DFT results

* HfC in Fm-3m, Sb migration by the vacancy mechanism, on Hf's site, paired with a vacancy of Hf: optB86b-vdW on r2SCAN geometries (remark: not checked against measurements) E_b(solute–vacancy), with E_b > 0 for attraction 2.27 eV
* CTi in #225, In diffusion via vacancies, substitutional on the C site, paired with V_C: RPBE on r2SCAN geometries (remark: not checked against measurements) E_b(solute–vacancy), with E_b > 0 for attraction 0.12 eV
* RuSi in #221, Al diffusion via vacancies, substitutional on the Ru site, paired with V_Ru: optB86b-vdW on r2SCAN geometries (remark: not checked against measurements; may not be converged with the cell's size) E_b(solute–vacancy), with E_b > 0 for attraction 0.22 eV
* NiSi2 in #225, Rh diffusion via vacancies, substitutional on the Si site, paired with V_Si: RPBE on r2SCAN geometries (remark: not checked against measurements; a lower, disordered structure isn't counted; may not be converged with the cell's size) E_b(solute–vacancy), with E_b > 0 for attraction -0.27 eV
* Ni2Al3 in P-3m1, Re migration by the vacancy mechanism, on Ni's site, paired with a vacancy of Ni: optB86b-vdW on r2SCAN geometries (remark: not checked against measurements) E_b(solute–vacancy), with E_b > 0 for attraction 0.27 eV
* Ni3Si in #221, Y diffusion via vacancies, substitutional on the Ni site, paired with V_Ni: optB86b-vdW on r2SCAN geometries (remark: not checked against measurements) E_b(solute–vacancy), with E_b > 0 for attraction 1.37 eV
* AlOs in #221, Rh diffusion via vacancies, substitutional on the Os site, paired with V_Os: DFT (r2SCAN) (remark: not checked against measurements) E_b(solute–vacancy), with E_b > 0 for attraction 0.12 eV
* B2Nb in #191, vanadium diffusion via vacancies, substitutional on the Nb site, paired with V_Nb: RPBE on r2SCAN geometries (remark: not checked against measurements) E_b(solute–vacancy), with E_b > 0 for attraction -0.02 eV
* ScAl in Pm-3m, Nb migration by the vacancy mechanism, on Al's site, paired with a vacancy of Al: optB86b-vdW on r2SCAN geometries (remark: not checked against measurements) E_b(solute–vacancy), with E_b > 0 for attraction -0.15 eV
* AlCTi2 in #194, Nb diffusion via vacancies, substitutional on the Al site, paired with V_Al: PBEsol on r2SCAN geometries (remark: not checked against measurements) E_b(solute–vacancy), with E_b > 0 for attraction 0.08 eV
* Al3Ru2 in #139, Pd diffusion via vacancies, substitutional on the Ru site, paired with V_Ru: DFT (r2SCAN) (remark: not checked against measurements) E_b(solute–vacancy), with E_b > 0 for attraction 0.19 eV
* MoP in P-6m2, Ni migration by the vacancy mechanism, on Mo's site, paired with a vacancy of Mo: RPBE on r2SCAN geometries (remark: not checked against measurements) E_b(solute–vacancy), with E_b > 0 for attraction 0.12 eV